{"compound": "MoTc5CoGe", "space_group": "Pmm2", "method": "a learned potential, which relaxed it where DFT didn't", "MLIP-relaxed volume [Å³ per atom]": 13.82, "formation energy from geometry optimization with a machine learning interatomic potential alone [eV/atom]": 0.006, "ΔE_hull from MLFF-only structural relaxation [meV per atom]": 81}
{"compound": "hexagonal BaRhHgH", "space_group": "P-6m2, hexagonal", "method": "a learned potential, which relaxed it where DFT didn't", "MLIP-relaxed volume [Å³ per atom]": 19.32, "formation energy from geometry optimization with a machine learning interatomic potential alone [eV/atom]": -0.399, "ΔE_hull from MLFF-only structural relaxation [meV per atom]": 81}
{"compound": "tetragonal LaNiBi", "space_group": "I4₁md, tetragonal", "method": "the learned potential PET-OMATPES, at its own relaxed structure and not DFT's", "MLIP-relaxed volume [Å³ per atom]": 25.36, "formation energy from geometry optimization with a machine learning interatomic potential alone [eV/atom]": -0.675, "ΔE_hull from MLFF-only structural relaxation [meV per atom]": 190}
{"compound": "hexagonal ZrBeP", "space_group": "P-6m2, hexagonal", "method": "a learned potential, which relaxed it where DFT didn't", "MLIP-relaxed volume [Å³ per atom]": 13.46, "formation energy from geometry optimization with a machine learning interatomic potential alone [eV/atom]": -0.893, "ΔE_hull from MLFF-only structural relaxation [meV per atom]": 138}